DFT results

Within LAK on r²SCAN geometries, an O atom (bonded to 3 In; 3.77 Å from the defect) at interstitial H (charge +1; as a hydroxyl; nearest metals In at 2.4 Å, Zn at 2.5 Å, Zn at 2.6 Å, In at 2.6 Å and Ga at 2.7 Å) in amorphous InGaZnO4 (remark: such values missed their lab check; a learned potential made the glass; the sign means little, as η is near 1) is found to have a ¹⁷O quadrupolar coupling constant C_Q of -4.06 MHz. An O atom (bonded to 2 In, 1 Ga and 1 Zn; 3.88 Å from the defect) at an O vacancy holding one H (charge -1; as H on metal; the missing O was bonded to 3 In; nearest metals In at 1.4 Å, In at 2.1 Å, In at 2.3 Å, Zn at 2.9 Å and Zn at 3.3 Å) in amorphous oxide with a metal composition of In:Ga:Zn = 4:2:3 was studied in LAK on r²SCAN geometries (remark: such values missed their lab check; a learned potential made the glass; it may ionize in a larger cell; metals trap two of the electrons, and in HSE06 such forms are almost never as stable as charge +1), where its ¹⁷O quadrupolar coupling constant C_Q equals -3.02 MHz. An O atom (bonded to 3 Ga; 3.94 Å from the defect) at an O vacancy holding two H (charge 0; as two H on metals; the missing O was bonded to 1 In and 3 Ga; nearest metals Ga at 2.1 Å, Ga at 2.1 Å, In at 2.3 Å, Ga at 2.8 Å and In at 3.5 Å) in In-Ga-O in the amorphous phase (In:Ga at. ratio 1:5) was studied in HSE06 on r²SCAN geometries (remark: such values missed their lab check; a learned potential made the glass), where its ¹⁷O quadrupolar coupling constant C_Q equals 5.65 MHz. Within HSE06 on r²SCAN geometries, an O atom (bonded to 1 In, 1 Ga and 2 Zn at 1.82 to 2.54 Å) in amorphous In-Ga-Zn oxide (In:Ga:Zn = 1:1:2) (defect-free, quenched sample 6) (remark: such values missed their lab check; a learned potential made the glass; the sign means little, as η is near 1) is found to have a ¹⁷O quadrupolar coupling constant C_Q of -3.04 MHz. An O atom (neighbours In at 2.01 Å (which has 6 O), In at 2.08 Å (5 O), In at 2.10 Å (5 O); 2.43 Å from the defect) at interstitial H (charge -1; as H on metal; nearest metals In at 1.8 Å, In at 1.9 Å, In at 3.2 Å, In at 3.3 Å and In at 3.4 Å) in amorphous In2O3 was studied in r²SCAN (remark: such values missed their lab check; a learned potential made the glass; usually not the lowest form at this charge; includes a lasting rearrangement of the glass), where its ¹⁷O quadrupolar coupling constant C_Q equals 4.20 MHz and its asymmetry parameter η of the electric field gradient tensor equals 0.17. Within HSE06 on r²SCAN geometries, an O atom (bonded to 1 In and 2 Zn; 3.36 Å from the defect) at interstitial H (charge -1; as a hydroxyl; nearest metals Zn at 2.4 Å, Zn at 2.7 Å, In at 2.7 Å, In at 2.7 Å and In at 2.8 Å) in amorphous oxide with a metal composition of In:Ga:Zn = 1:3:6 (remark: such values missed their lab check; a learned potential made the glass; metals trap two of the electrons, and in HSE06 such forms are almost never as stable as charge +1; includes a lasting rearrangement of the glass) is found to have a ¹⁷O quadrupolar coupling constant C_Q of 5.50 MHz. Within LAK on r²SCAN geometries, an O atom (neighbours Ga at 1.87 Å (which has 4 O), In at 2.15 Å (5 O), In at 2.18 Å (6 O); 2.6 Å from the defect) at an O vacancy (charge +2; the missing O was bonded to 1 In and 2 Ga; nearest metals Ga at 2.2 Å, In at 2.3 Å, Ga at 2.4 Å, Ga at 3.4 Å and Zn at 3.5 Å) in amorphous oxide with a metal composition of In:Ga:Zn = 2:3:1 (remark: such values missed their lab check; a learned potential made the glass) is found to have a ¹⁷O quadrupolar coupling constant C_Q of 4.77 MHz and an asymmetry parameter η of the electric field gradient tensor of 0.82. Within HSE06 on r²SCAN geometries, an O atom (bonded to 1 In and 3 Zn at 1.90 to 2.17 Å) in In-Zn-O in the amorphous phase (In:Zn at. ratio 1:1) (quenched, defect-free, sample ID 2) (remark: such values missed their lab check; a learned potential made the glass) is found to have a ¹⁷O quadrupolar coupling constant C_Q of 4.48 MHz. An O atom (bonded to 1 In, 1 Ga and 1 Zn; 2.96 Å from the defect) at an O vacancy (charge +2; the missing O was bonded to 2 In, 1 Ga and 1 Zn; nearest metals Ga at 2.1 Å, In at 2.3 Å, Zn at 2.5 Å, In at 2.7 Å and Ga at 3.6 Å) in amorphous oxide with a metal composition of In:Ga:Zn = 1:3:2 was studied in HSE06 on r²SCAN geometries (remark: such values missed their lab check; a learned potential made the glass; includes a lasting rearrangement of the glass), where its ¹⁷O quadrupolar coupling constant C_Q equals 4.36 MHz. An O atom (bonded to 1 In and 2 Ga at 1.87 to 2.29 Å) in In-Ga-O in the amorphous phase (In:Ga at. ratio 1:1) (quenched, defect-free, sample ID 3) was studied in LAK on r²SCAN geometries (remark: such values missed their lab check; a learned potential made the glass), where its ¹⁷O quadrupolar coupling constant C_Q equals 5.05 MHz. An O atom (bonded to 1 In, 2 Ga and 1 Zn at 2.00 to 2.25 Å) in amorphous In-Ga-Zn oxide (In:Ga:Zn = 1:4:1) (defect-free, quenched sample 2) was studied in HSE06 on r²SCAN geometries (remark: such values missed their lab check; a learned potential made the glass), where its ¹⁷O quadrupolar coupling constant C_Q equals -4.38 MHz. An O atom (bonded to 2 In, 1 Ga and 1 Zn; 3.62 Å from the defect) at interstitial H (charge -1; as a hydroxyl; nearest metals Zn at 2.3 Å, Ga at 2.4 Å, Ga at 2.4 Å, In at 2.8 Å and In at 2.9 Å) in amorphous In-Ga-Zn oxide (In:Ga:Zn = 2:2:1) was studied in r²SCAN (remark: such values missed their lab check; a learned potential made the glass; it may ionize in a larger cell; metals trap two of the electrons, and in HSE06 such forms are almost never as stable as charge +1), where its ¹⁷O quadrupolar coupling constant C_Q equals 3.23 MHz and its asymmetry parameter η of the electric field gradient tensor equals 0.68. Within HSE06 on r²SCAN geometries, an O atom (bonded to 4 Ga; 3.42 Å from the defect) at interstitial H (charge -1; as a hydroxyl; nearest metals Ga at 2.4 Å, Ga at 2.7 Å, Ga at 2.8 Å, Ga at 2.9 Å and Ga at 3.1 Å) in Ga2O3 in the amorphous phase (remark: such values missed their lab check; a learned potential made the glass; metals trap two of the electrons, and in HSE06 such forms are almost never as stable as charge +1) is found to have a ¹⁷O quadrupolar coupling constant C_Q of -4.47 MHz. Within HSE06 on r²SCAN geometries, an O atom (bonded to 3 Ga; 2.94 Å from the defect) at an O vacancy holding one H (charge -1; as H on metal; the missing O was bonded to 3 Ga; nearest metals Ga at 1.4 Å, Zn at 2.0 Å, Ga at 2.3 Å, Zn at 3.0 Å and Ga at 3.2 Å) in amorphous In-Ga-Zn oxide (In:Ga:Zn = 1:2:1) (remark: such values missed their lab check; a learned potential made the glass; metals trap two of the electrons, and in HSE06 such forms are almost never as stable as charge +1) is found to have a ¹⁷O quadrupolar coupling constant C_Q of 5.70 MHz. Within LAK on r²SCAN geometries, an O atom (bonded to 4 Zn; 3.64 Å from the defect) at an O vacancy holding one H (charge +1; as H on metal; the missing O was bonded to 4 Zn; nearest metals Zn at 2.1 Å, Zn at 2.3 Å, Zn at 2.4 Å, Zn at 2.6 Å and Zn at 3.3 Å) in amorphous oxide with a metal composition of In:Ga:Zn = 1:1:4 (remark: such values missed their lab check; a learned potential made the glass; includes a lasting rearrangement of the glass) is found to have a ¹⁷O quadrupolar coupling constant C_Q of 1.14 MHz. An O atom (bonded to 3 In and 1 Zn; 2.73 Å from the defect) at interstitial H (charge -1; as H on metal; nearest metals In at 1.7 Å, Zn at 2.3 Å, Ga at 3.0 Å, In at 3.4 Å and In at 3.4 Å) in amorphous oxide with a metal composition of In:Ga:Zn = 2:1:1 was studied in LAK on r²SCAN geometries (remark: such values missed their lab check; a learned potential made the glass; usually not the lowest form at this charge), where its ¹⁷O quadrupolar coupling constant C_Q equals 3.10 MHz. An O atom (bonded to 2 In and 1 Ga; 2.83 Å from the defect) at an O vacancy holding two H (charge +2; as one H on metal and a hydroxyl; the missing O was bonded to 1 In and 2 Ga; nearest metals In at 1.8 Å, Ga at 1.8 Å, Ga at 2.7 Å, Ga at 2.9 Å and Ga at 3.5 Å) in amorphous In-Ga oxide (In:Ga = 3:1) was studied in r²SCAN (remark: such values missed their lab check; a learned potential made the glass), where its ¹⁷O quadrupolar coupling constant C_Q equals 5.40 MHz and its asymmetry parameter η of the electric field gradient tensor equals 0.70. Within HSE06 on r²SCAN geometries, an O atom (bonded to 3 In and 1 Zn; 3.17 Å from the defect) at an O vacancy holding two H (charge 0; as two H on metals; the missing O was bonded to 1 In and 3 Zn; nearest metals Zn at 1.9 Å, Zn at 2.1 Å, In at 2.1 Å, Zn at 2.8 Å and Zn at 3.3 Å) in amorphous oxide with a metal composition of In:Ga:Zn = 3:1:1 (remark: such values missed their lab check; a learned potential made the glass) is found to have a ¹⁷O quadrupolar coupling constant C_Q of 2.68 MHz. An O atom (bonded to 3 Ga at 1.86 to 1.90 Å) (the highest in coupling of 3 such) in Ga-Zn-O in the amorphous phase (Ga:Zn at. ratio 5:1) (quenched, defect-free, sample ID 2) was studied in r²SCAN with semicore states (remark: such values missed their lab check; a learned potential made the glass), where its ¹⁷O quadrupolar coupling constant C_Q equals 5.52 MHz. An O atom (neighbours Ga at 1.81 Å (which has 4 O), In at 2.15 Å (6 O), In at 2.16 Å (4 O); 2.86 Å from the defect) at an O vacancy holding one H (charge -1; as H on metal; the missing O was bonded to 2 In, 1 Ga and 1 Zn; nearest metals Ga at 2.1 Å, In at 2.1 Å, Zn at 2.4 Å, In at 2.5 Å and In at 3.6 Å) in amorphous oxide with a metal composition of In:Ga:Zn = 3:2:1 was studied in r²SCAN (remark: such values missed their lab check; a learned potential made the glass; metals trap two of the electrons, and in HSE06 such forms are almost never as stable as charge +1; includes a lasting rearrangement of the glass), where its ¹⁷O quadrupolar coupling constant C_Q equals 4.97 MHz and its asymmetry parameter η of the electric field gradient tensor equals 0.33. Within LAK on r²SCAN geometries, an O atom (bonded to 2 In and 1 Ga at 1.84 to 2.08 Å) in In-Ga-O in the amorphous phase (In:Ga at. ratio 2:1) (quenched, defect-free, sample ID 1) (remark: such values missed their lab check; a learned potential made the glass) is found to have a ¹⁷O quadrupolar coupling constant C_Q of 5.08 MHz. Within HSE06 on r²SCAN geometries, an O atom (bonded to 1 In and 3 Zn; 2.54 Å from the defect) at interstitial H (charge -1; as H on metal; nearest metals In at 1.9 Å, Zn at 1.9 Å, Zn at 2.4 Å, In at 2.5 Å and Ga at 3.2 Å) in amorphous In-Ga-Zn oxide (In:Ga:Zn = 5:1:6) (remark: such values missed their lab check; a learned potential made the glass; usually not the lowest form at this charge) is found to have a ¹⁷O quadrupolar coupling constant C_Q of 3.81 MHz. An O atom (bonded to 4 In at 2.14 to 2.22 Å) in amorphous oxide with a metal composition of In:Ga:Zn = 10:1:1 (quenched, defect-free, sample ID 3) was studied in HSE06 on r²SCAN geometries (remark: such values missed their lab check; a learned potential made the glass; the sign means little, as η is near 1), where its ¹⁷O quadrupolar coupling constant C_Q equals -1.74 MHz. An O atom (bonded to 2 In and 1 Ga; 2.73 Å from the defect) at interstitial H (charge -1; as H on metal; nearest metals Ga at 1.5 Å, Ga at 2.1 Å, In at 2.8 Å, Ga at 2.8 Å and In at 2.9 Å) in In-Ga-O in the amorphous phase (In:Ga at. ratio 1:2) was studied in r²SCAN (remark: such values missed their lab check; a learned potential made the glass; usually not the lowest form at this charge), where its ¹⁷O quadrupolar coupling constant C_Q equals 4.39 MHz and its asymmetry parameter η of the electric field gradient tensor equals 0.37.